(cyclopentadienyl)tris(dimethylamido)hafnium adsorbed on a full inhibitor layer of 1-octanethiol (bound by OctSH → C8H17S* + ½ H2; 5.7 per nm²), less one molecule per cell, on clean Ru(0001) (slab cell with a surface area of 1.57 nm²) was studied in r²SCAN+rVV10 (remark: the reference layer relaxed to a lower form), where its minimum Hf(molecule)–H(inhibitor) distance equals 3.36 Å, its precursor Hf height above the top non-hydrogen atom of the undisturbed layer equals 3.9 Å and its sum of the Bader net atomic charges over the adsorbed molecule equals 0.01 e.

Within transition-state theory on r²SCAN+rVV10, the reaction HfCl4 → HfCl3* + Cl* at a full inhibitor layer of aniline (bound by aniline → aniline*; 1.8 per nm²) on clean Pt(111) (in-plane cell area 1.67 nm², pressure of the gas 10 Pa) (remark: not checked against measurements; from a constrained structure, not a true saddle; the top may be a constrained point on the way into the layer; with estimated vibrations) is found to have a log10 of the reverse rate constant in s⁻¹ at 250 °C of 2.8.

The reaction Ru(tmm)(CO)3 → Ru(tmm)(CO)2* + CO* (Ru(tmm)(CO)3 = tricarbonyl(trimethylenemethane)ruthenium) at a full inhibitor layer of methanesulfonic acid (bound by MeSO3H → CH3SO3* + ½ H2; 5.4 per nm²) on clean Cu(111) (in-plane cell area 1.48 nm², pressure of the gas 10 Pa) was studied in transition-state theory on rev-vdW-DF2//r²SCAN+rVV10 (remark: not checked against measurements; a higher saddle may lie on the way; a surface atom is drawn up, over an unknown barrier; an unconfirmed saddle; the inhibitors move aside, over an unknown barrier; the reference layer relaxed to a lower form; with estimated vibrations), where its log10 of the rate constant from the adsorbed state in s⁻¹ at 250 °C equals -5.9.

Mo(CO)6 adsorbed on a full inhibitor layer of methanethiol (bound by MeSH → CH3S* + ½ H2; 6.2 per nm²), less one molecule per cell, on bare TiN(100) (1.78 nm² cell) was studied in r²SCAN+rVV10 (remark: not checked against measurements), where its molecular adsorption energy, E(surface + molecule) − E(surface) − E(molecule) equals -0.38 eV.

Within r²SCAN+rVV10, the reaction O-H* + Hf(NMe2)4 → O-Hf(NMe2)3* + HNMe2 (Hf(NMe2)4 = tetrakis(dimethylamido)hafnium) at a full inhibitor layer of butanethiol (bound by BuSH + OH* → C4H9S* + H2O; 3.8 per nm²), less one molecule per cell, on amorphous-like RuO2 layer on Ru(0001) with 3.8 surface OH per nm² (modelling Ru's native oxide) (slab cell with a surface area of 1.57 nm²) (remark: not checked against measurements; an unconfirmed saddle; its electronic state is in doubt; one patch of a glass that a learned potential made; the reference layer relaxed to a lower form) is found to have a ΔETS (vs. separated reactants) of 0.09 eV and a shift of the transition-state energy by the inhibitor, inhibited less uninhibited surface, each at its best site of 3.42 eV.

Within r²SCAN+rVV10, the reaction O-H* + Ru(acac)3 → O-Ru(acac)2* + Hacac (Ru(acac)3 = tris(acetylacetonato)ruthenium) on amorphous HfO2 with 6.7 OH per nm² (2.39 nm² cell) (remark: not checked against measurements; one patch of a glass that a learned potential made) is found to have an adsorbed-product state energy with respect to the isolated reactants of -0.94 eV, an E(separated products) − E(separated reactants) of -0.49 eV and an energy of desorption of the volatile product of 0.45 eV.

The reaction O-H* + MoOCl4 → O-MoOCl3* + HCl on OH/H-terminated Si0.5Ge0.5(100) (Si-OH and Ge-H on every dimer, alternating from side to side along the row) (slab cell with a surface area of 1.22 nm²) was studied in rev-vdW-DF2//r²SCAN+rVV10 (remark: r2SCAN+rVV10 missed its lab check on barriers; one random arrangement of the alloy), where its ΔETS (vs. separated reactants) equals -0.86 eV.

Dicarbonyl(methylcyclopentadienyl)(nitrosyl)molybdenum adsorbed on a full inhibitor layer of acetic acid (bound by AcOH + OH* → C2H3O2* + H2O; 3.4 per nm²) on a-SiO2 (4.1 OH/nm²) (slab cell with a surface area of 1.45 nm²) was studied in HSE06-D3(BJ)//r²SCAN+rVV10 (remark: not checked against measurements; one patch of a glass that a learned potential made; the slab has a lower form), where its molecular adsorption energy, E(surface + molecule) − E(surface) − E(molecule) equals -0.76 eV.

The reaction Mo(CO)6 → Mo(CO)6* (between the inhibitors) at a full inhibitor layer of iodoethane (bound by EtI → C2H5* + I*; 2.6 per nm²), less one molecule per cell, on clean Mo(110) (in-plane cell area 1.54 nm², pressure of the gas 10 Pa) was studied in transition-state theory on rev-vdW-DF2//r²SCAN+rVV10 (remark: not checked against measurements; from a constrained structure, not a true saddle; the inhibitors move aside, over an unknown barrier; the top is only an upper limit; the top may be a constrained point on the way into the layer; with estimated vibrations), where its log10 of the net turnover frequency in s⁻¹ at 150 °C, neglecting competing reactions equals 4.2, its log10 of the net turnover frequency in s⁻¹ at 250 °C, neglecting competing reactions equals 4.2 and its log10 of the net turnover frequency in s⁻¹ at 350 °C, neglecting competing reactions equals 4.1.

Within ωB97M-V//r²SCAN+rVV10, the reaction Ru(tmm)(CO)3 → Ru(tmm)(CO)2* + CO (Ru(tmm)(CO)3 = tricarbonyl(trimethylenemethane)ruthenium) at a full inhibitor layer of ethanol (bound by EtOH + OH* → C2H5O* + H2O; 4.5 per nm²) on hydroxylated m-ZrO2(-111) surface (4.5 bridging OH/nm²) (slab cell with a surface area of 1.33 nm²) (remark: not checked against measurements; a higher saddle may lie on the way; from a constrained structure, not a true saddle; the constraint may raise the top) is found to have a ΔETS (vs. separated reactants) of 2.52 eV, an Ea from the adsorbed state of 3.13 eV and a shift of the transition-state energy by the inhibitor, inhibited less uninhibited surface, each at its best site of 1.83 eV.

Within r²SCAN+rVV10, the reaction RuO4 → RuO3* + O* (with further changes of bonds) on unpassivated (111)-oriented CoSi2 with a terminal Si-Co-Si trilayer (slab cell with a surface area of 1.10 nm²) (remark: this method missed its lab check on barriers; a higher saddle may lie on the way; a structure isn't fully relaxed; other bonds change too) is found to have a ΔETS (vs. separated reactants) of -6.91 eV and a highest barrier measured from an on-path minimum of 0.38 eV.

H2 adsorbed on AlN(0001), with NH2 on three in four of the top Al atoms and NH3 on the rest, carrying the product of N-H* + RuCp2 → N-Ru(C5H5)* + CpH (1.00 nm² cell) was studied in rev-vdW-DF2//r²SCAN+rVV10 (remark: not checked against measurements; the polar slab has an unscreened field; the reference surface relaxed to a lower form), where its molecular adsorption energy, E(surface + molecule) − E(surface) − E(molecule) equals -0.07 eV.

(dimethylamino)trimethylsilane adsorbed on clean Rh(111) (slab cell with a surface area of 0.99 nm²) was studied in transition-state theory on optB88-vdW//r²SCAN+rVV10 (remark: not checked against measurements; its electronic state is in doubt; r2SCAN+rVV10's magnetism here may be an artefact), where its Arrhenius E_des for intact molecular desorption at 250 °C equals 1.22 eV, its log10 of the rate coefficient for molecular desorption in s⁻¹ at 150 °C equals 4.3, its log10 of the rate coefficient for molecular desorption in s⁻¹ at 250 °C equals 7.1, its log10 of the rate coefficient for molecular desorption in s⁻¹ at 350 °C equals 9.0 and its log10 of the rate coefficient for molecular desorption in s⁻¹ at 450 °C equals 10.3.

Within transition-state theory on optB88-vdW//r²SCAN+rVV10, the reaction [C11H26NSi]* + Hf(NMe2)4 → NMe2* + [C11H26NSi]Hf(NMe2)3* (Hf(NMe2)4 = tetrakis(dimethylamido)hafnium) at a full inhibitor layer of (dimethylamino)dimethyl(octyl)silane (bound by SiMe2(nOct)(NMe2) → SiC11H26N* + CH3*; 1.3 per nm²) on bare W(110) (1.48 nm² cell, gas at 10 Pa) (remark: not checked against measurements; from a constrained structure, not a true saddle; its electronic state is in doubt; with estimated vibrations) is found to have a log10 of the rate constant from the adsorbed state in s⁻¹ at 250 °C of -17.7.

Within r²SCAN+rVV10, the reaction MoO2Cl2 → MoO2Cl* + Cl* on bare Pnma-NiSi(010) (b < a, c) (slab cell with a surface area of 1.13 nm²) (remark: its electronic state is in doubt; the saddle may be that of another motion; the slab has a lower form) is found to have a net Bader charge of the reacting Si atom at the TS of 0.56 e, a net Bader charge of the reacting Mo atom at the TS of 2.05 e and a net Bader charge of the reacting Cl atom at the TS of -0.67 e.

The reaction Si-H* + RuO4 → Si-(RuO4·H)* on dimerized Si(100)-(2×1) slab bearing one NH2 per dimer along one side of the row and one H per dimer along the other (slab cell with a surface area of 1.18 nm²) was studied in HSE06-D3(BJ)//r²SCAN+rVV10 (remark: r2SCAN+rVV10 missed its lab check on barriers; a lower path may exist; a lower, reacted state exists; an electron probably moves on adsorption; its electronic state is in doubt), where its Ea from the adsorbed state equals 0.14 eV.

The reaction N-H* + HfCl4 → N-HfCl3* + HCl at a full inhibitor layer of (3-aminopropyl)triethoxysilane (bound by APTES → SiC9H22NO3* + H*; 1.7 per nm²) on NH2/NH-terminated amorphous Si3N4 (4.3 NH2/nm², 4.3 NH/nm²) (in-plane cell area 1.16 nm², pressure of the gas 10 Pa) was studied in transition-state theory on rev-vdW-DF2//r²SCAN+rVV10 (remark: not checked against measurements; its edge-sharing tetrahedra may be unusually reactive; one patch of a glass that a learned potential made; other bonds change too; the reference layer relaxed to a lower form; the slab has a lower form; with estimated vibrations), where its log10 of the reverse rate constant in s⁻¹ at 250 °C equals 9.2, its kB T² d ln k_des/dT for the gaseous product at 250 °C equals 0.75 eV and its log10[k_des(product) (s⁻¹)] at 250 °C equals 8.5.

Aniline adsorbed on θ-TaN(0001) bearing a full NH overlayer in the N sites of the following layer (slab cell with a surface area of 0.89 nm²) was studied in rev-vdW-DF2//r²SCAN+rVV10 (remark: not checked against measurements; a structure isn't fully relaxed; its electronic state is in doubt), where its molecular adsorption energy, E(surface + molecule) − E(surface) − E(molecule) equals -0.50 eV.

Within transition-state theory on rev-vdW-DF2//r²SCAN+rVV10, the reaction O-H* + Ru(EtCp)(dmpd) → O-Ru(EtCp)* + Hdmpd (Ru(EtCp)(dmpd) = (2,4-dimethylpentadienyl)(ethylcyclopentadienyl)ruthenium) on amorphous TiO2 with 4.1 OH per nm² (1.46 nm² cell, gas at 10 Pa) (remark: this method missed its lab check on sticking probabilities; a lower path may exist; an upper limit; one patch of a glass that a learned potential made) is found to have a log10 of the net turnover frequency in s⁻¹ at 150 °C, neglecting competing reactions of 0.6, a log10 of the net turnover frequency in s⁻¹ at 250 °C, neglecting competing reactions of 1.0, a log10 of the net turnover frequency in s⁻¹ at 350 °C, neglecting competing reactions of 0.6 and a log10 of the net turnover frequency in s⁻¹ at 450 °C, neglecting competing reactions of 0.3.

The reaction [C2H3O2]* + MoCl5 → Cl* + [C2H3O2]MoCl4* at a full inhibitor layer of acetic acid (bound by AcOH + OH* → C2H3O2* + H2O; 5.7 per nm²) on wurtzite-structure (B4) CoO(0001) with 5.7 bridging OH per nm², standing in for the native oxide of cobalt (in-plane cell area 1.40 nm², pressure of the gas 10 Pa) was studied in transition-state theory on HSE06-D3(BJ)//r²SCAN+rVV10 (remark: not checked against measurements; from a constrained structure, not a true saddle; its electronic state is in doubt; the adsorbed precursor is ionized, so this holds only at about one per cell; the top may be a constrained point on the way into the layer; with estimated vibrations), where its Arrhenius activation energy for reaction from the adsorbed state (400 °C) equals 1.31 eV, its log10 of the rate constant from the adsorbed state in s⁻¹ at 400 °C equals 2.3 and its log10 of the site-normalised forward rate (s⁻¹) at 400 °C, reverse step neglected equals -7.8.

The reaction O-H* + HfCp(NMe2)3 → O-Hf(C5H5)(NMe2)2* + HNMe2 (HfCp(NMe2)3 = (cyclopentadienyl)tris(dimethylamido)hafnium) on wurtzite ZnO(0001) surface hydroxylated with 5.6 OH/nm² at bridging sites (in-plane cell area 1.08 nm², pressure of the gas 10 Pa) was studied in transition-state theory on r²SCAN+rVV10 (remark: this method missed its lab check on sticking probabilities; a lower path may exist; a lower, reacted state exists; includes a rearrangement of the surface; other bonds change too; the adsorbed molecule has a nearly broken bond; the polar slab has an unscreened field), where its log10 of the net turnover frequency in s⁻¹ at 150 °C, neglecting competing reactions equals 4.1, its log10 of the net turnover frequency in s⁻¹ at 250 °C, neglecting competing reactions equals 4.1, its log10 of the net turnover frequency in s⁻¹ at 350 °C, neglecting competing reactions equals 4.0 and its log10 of the net turnover frequency in s⁻¹ at 450 °C, neglecting competing reactions equals 4.0.

Within r²SCAN+rVV10, the reaction O-[C4H12NSi]* + HfCl4 → O-HfCl3* + [C4H12NSi]Cl at a full inhibitor layer of bis(dimethylamino)dimethylsilane (bound by SiMe2(NMe2)2 + H* → SiC4H12N* + C2H7N; 1.4 per nm²), less one molecule per cell, on native copper oxide modeled as Cu2O(100) with 5.6 bridging OH nm⁻² (slab cell with a surface area of 1.43 nm²) is found to have a TS bond length of the reacting Si–Cl pair of 2.63 Å, a TS bond length of the reacting Hf–O pair of 2.11 Å, a TS bond length of the reacting Si–O pair of 2.05 Å and a TS bond length of the reacting Hf–Cl pair of 2.41 Å.

Within HSE06-D3(BJ)//r²SCAN+rVV10, MoCl5 adsorbed on a full inhibitor layer of (dimethylamino)dimethyl(3,3,3-trifluoropropyl)silane (bound by SiMe2(C2H4CF3)(NMe2) + H* → SiC5H10F3* + C2H7N; 1.8 per nm²) on amorphous Al2O3 with 7.2 OH per nm² (1.11 nm² cell) (remark: not checked against measurements; one patch of a glass that a learned potential made; the slab has a lower form) is found to have a molecular adsorption energy, E(surface + molecule) − E(surface) − E(molecule) of -0.89 eV.

MoCl5 adsorbed on a full inhibitor layer of (dimethylamino)trimethylsilane (bound by SiMe3(NMe2) + H* → SiC3H9* + C2H7N; 2.7 per nm²) on amorphous MoO3 slab with a surface OH density of 4.1 per nm², modeling the native oxide on molybdenum (slab cell with a surface area of 1.46 nm²) was studied in rev-vdW-DF2//r²SCAN+rVV10 (remark: not checked against measurements; a surface atom is drawn up, over an unknown barrier; one patch of a glass that a learned potential made), where its molecular adsorption energy, E(surface + molecule) − E(surface) − E(molecule) equals -0.60 eV.